Calculated properties

[PBEsol] Ga₃Pt₂Sr in P6/mmm: elastic constant C33 = 225.8 GPa, elastic constant C44 = 39.76 GPa, Poisson's ratio (Hill average) = 0.341, longitudinal speed of sound in a polycrystal = 3.926 km/s, transverse speed of sound in a polycrystal = 1.931 km/s, elastic Debye temperature = 244.4 K